First-principles data

Compound & Symmetry & Case & Functional & Result \\
\hline
Sc4Ga3Si & Pmm2, orthorhombic & neutral V_Si defect, cell size N_atoms = 32 & HSE06 & density of electronic states g(E) within roughly 0.4 eV on either side of the Fermi level 0.604 states/eV per atom \\
A15 V3Sb & Pm-3n & Si substituting for Sb, 1 in 8 & rev-vdW-DF2 & density of electronic states g(E) within roughly 0.4 eV on either side of the Fermi level 0.972 states/eV per atom \\
HfNb2WN2 & P4mm, tetragonal & - & r2SCAN & density of electronic states g(E) within roughly 0.4 eV on either side of the Fermi level 0.633 states/eV per atom \\
Hf5ZrN5 & C2/m, monoclinic & neutral O_i defect, cell size N_atoms = 44 & HSE12 & density of electronic states g(E) within roughly 0.4 eV on either side of the Fermi level 0.258 states/eV per atom \\
IrNiSi & F-43m, cubic & - & LDA & density of electronic states g(E) within roughly 0.4 eV on either side of the Fermi level 0.417 states/eV per atom \\
La4Ni3Pb4 & R3, rhombohedral & neutral Ni_La defect (7-fold site), cell size N_atoms = 33 & HSE06 & density of electronic states g(E) within roughly 0.4 eV on either side of the Fermi level 0.502 states/eV per atom \\
1T-hafnium ditelluride & P-3m1, trigonal & Pd_Hf defect, site fraction 1/9 & optPBE-vdW & density of electronic states g(E) within roughly 0.4 eV on either side of the Fermi level 0.349 states/eV per atom \\
BaPt4Si4 & I4/m & - & PBEsol & density of electronic states g(E) within roughly 0.4 eV on either side of the Fermi level 0.284 states/eV per atom \\
MgY2Sn9 & P4/mmm, tetragonal & - & HISS & density of electronic states g(E) within roughly 0.4 eV on either side of the Fermi level 0.383 states/eV per atom \\
Hf2NiP & P21/m, monoclinic & - & HISS & density of electronic states g(E) within roughly 0.4 eV on either side of the Fermi level 0.385 states/eV per atom \\
Mn2Au3Al & P4mm, tetragonal & neutral V_Au defect (next to 5 Au and 5 Mn), cell size N_atoms = 24 & LDA & density of electronic states g(E) within roughly 0.4 eV on either side of the Fermi level 0.659 states/eV per atom; spin polarisation near the Fermi level -47.54 %; total magnetic moment per cell 32 Bohr magnetons; maximum site-projected spin moment 3.832 Bohr magnetons \\
Nb4InC2P & P-6m2, hexagonal & As_P defect, site fraction 1/4 & r2SCAN+D3(BJ) & density of electronic states g(E) within roughly 0.4 eV on either side of the Fermi level 0.389 states/eV per atom \\
Sr2MgIr4Ge3 & P-4m2 & neutral Ir vacancy (site 1 of 3), 30-atom cell & HSE12s & density of electronic states g(E) within roughly 0.4 eV on either side of the Fermi level 0.358 states/eV per atom \\
ordered Hf0.875Ti0.125C & P4/mmm, tetragonal & neutral V_C defect (site 2 of 4), cell size N_atoms = 32 & r2SCAN+D3(BJ)-ATM & density of electronic states g(E) within roughly 0.4 eV on either side of the Fermi level 0.169 states/eV per atom \\
Mn6CoPt & P4/mmm, tetragonal & Ir_Co defect, site fraction 1/4 & r2SCAN & density of electronic states g(E) within roughly 0.4 eV on either side of the Fermi level 1.204 states/eV per atom; spin polarisation near the Fermi level 23.23 %; total magnetic moment per cell 74.12 Bohr magnetons; maximum site-projected spin moment 3.033 Bohr magnetons \\
La3Rh9P2 & P-3m1, trigonal & neutral V_La defect (site 2 of 2), cell size N_atoms = 28 & HSE06 & density of electronic states g(E) within roughly 0.4 eV on either side of the Fermi level 0.592 states/eV per atom \\
Ag3Sn & I4/mmm, tetragonal & Cd_Ag defect (site 1 of 2), site fraction 1/24 & TM & density of electronic states g(E) within roughly 0.4 eV on either side of the Fermi level 0.311 states/eV per atom \\
AuAg2In & I4/mmm, tetragonal & Pb_Ag defect, site fraction 1/18 & PBEsol & density of electronic states g(E) within roughly 0.4 eV on either side of the Fermi level 0.279 states/eV per atom \\
Sc4CNSe2 & P2/m & V substituting for Sc (next to 2 C and 1 N), 1 in 16 & HSE06 & density of electronic states g(E) within roughly 0.4 eV on either side of the Fermi level 0.209 states/eV per atom; spin polarisation near the Fermi level -10.86 %; total magnetic moment per cell 2.054 Bohr magnetons; maximum site-projected spin moment 2.144 Bohr magnetons \\
ZrNb3Fe4P4 & Pm, monoclinic & - & r2SCAN & density of electronic states g(E) within roughly 0.4 eV on either side of the Fermi level 0.502 states/eV per atom; isotropic shear modulus μ (Hill approximation) 144.1 GPa; Young's modulus (Voigt–Reuss–Hill average) 362.6 GPa; mixing enthalpy with respect to Pnma ZrFeP and Pnma NbFeP 1.545 meV per atom; ν_H 0.258; polycrystalline longitudinal sound velocity 7.568 km/s \\
ZrCo2Zn & P4/mmm, tetragonal & neutral Zr_Zn defect, cell size N_atoms = 32 & r2SCAN & density of electronic states g(E) within roughly 0.4 eV on either side of the Fermi level 0.363 states/eV per atom \\
Zn2Ga3Al6 & R-3m & neutral Zn vacancy, 44-atom cell & r2SCAN & density of electronic states g(E) within roughly 0.4 eV on either side of the Fermi level 0.327 states/eV per atom \\
Te3As4 & C2/m, monoclinic & neutral As_i defect, cell size N_atoms = 42 & MS0 & density of electronic states g(E) within roughly 0.4 eV on either side of the Fermi level 0.318 states/eV per atom \\
Mn2Fe4CoNi4Pd & Pmm2, orthorhombic & - & PBEsol & density of electronic states g(E) within roughly 0.4 eV on either side of the Fermi level 1.127 states/eV per atom; spin polarisation near the Fermi level 2.56 %; maximum site-projected spin moment 2.970 Bohr magnetons; mixing enthalpy with respect to Pmm2 Mn2Fe4CoNi5 and Pmm2 Mn2Fe4CoPd5 17.93 meV per atom \\